Calculated properties

## orthorhombic La₂Cu₂O₅ [Pbam, orthorhombic], (010) slab, film thickness 10.4 Å
TM results
N(E) within ~0.2 eV of E_F: 0.317 states/eV per atom

## hexagonal LaPt₂Ga [P6₃/mmc, hexagonal], (10-10) slab, film thickness 15.2 Å
vdW-DF-C09 results
N(E) within ~0.2 eV of E_F: 0.509 states/eV per atom

## cubic Cs₂TlRuF₆ [Fm-3m, cubic]
r2SCAN+D3(BJ)-ATM results
remark: doubtful: the run may have ended in a false, metastable or unconverged electronic or spin state
N(E) within ~0.2 eV of E_F: 0.830 states/eV per atom
spin polarization near E_F: -100 %

## orthorhombic CaNiIn₂ [Cmcm, orthorhombic]
HSEsol results
N(E) within ~0.2 eV of E_F: 0.359 states/eV per atom

## monoclinic AgNiO₂ (silver nickelate) [C2/m, monoclinic]
DFT-PBEsol results
N(E) within ~0.2 eV of E_F: 0.369 states/eV per atom

## orthorhombic NbCoP [Pnma, orthorhombic], (010) slab, film thickness 3.6 Å
DFT-HSE06 results
N(E) within ~0.2 eV of E_F: 0.343 states/eV per atom

## monoclinic CuAu₂Te₄ [C2/m, monoclinic]
DFT-PBEsol results
N(E) within ~0.2 eV of E_F: 0.462 states/eV per atom
Hill shear modulus: 21.70 GPa
E_VRH: 59.89 GPa
ν (Hill average): 0.380
aggregate compressional wave velocity V_P: 3.390 km s⁻¹
speed of sound (shear waves, polycrystal): 1.492 km s⁻¹

## monoclinic MgAg₈In₂ [C2/m, monoclinic], (001) slab, film thickness 12.6 Å
MS-PBEl results
remark: doubtful
N(E) within ~0.2 eV of E_F: 0.318 states/eV per atom

## orthorhombic LaO₃ [Cmcm, orthorhombic], (001) slab, film thickness 10.4 Å
HISS results
remark: doubtful: the cell's symmetry or starting geometry may have kept it from a lower structure
N(E) within ~0.2 eV of E_F: 0.221 states/eV per atom

## rhombohedral Mg₄Au₃Cu [R-3m, rhombohedral], (11-20) slab, film thickness 4.6 Å
DFT-PBEsol results
remark: doubtful
N(E) within ~0.2 eV of E_F: 0.422 states/eV per atom

## PtPdCu₂, (110)-oriented film, ~8 Å thick, outermost Cu replaced by Au
DFT-PBEsol results
remark: doubtful
N(E) within ~0.2 eV of E_F: 0.999 states/eV per atom

## trigonal Cs₂UI₆ [P-3m1, trigonal]
DFT-PBEsol results
remark: doubtful: the run may have ended in a false, metastable or unconverged electronic or spin state
N(E) within ~0.2 eV of E_F: 1.186 states/eV per atom

## monoclinic Zr₂Ti₂C₃ [C2/m, monoclinic], (001) slab, film thickness 15.8 Å
DFT-PBEsol results
N(E) within ~0.2 eV of E_F: 0.605 states/eV per atom

## monoclinic Ni₂Al₅ [C2/c, monoclinic], (001) slab, film thickness 6.6 Å
HSE03 results
N(E) within ~0.2 eV of E_F: 0.348 states/eV per atom

## Ti2Rh [I4/mmm], (001) surface, 9.7 Å film
vdW-DF-C09 results
N(E) within ~0.2 eV of E_F: 1.511 states/eV per atom

## D019 Ti₃In
DFT-HSE06 results
N(E) within ~0.2 eV of E_F: 0.522 states/eV per atom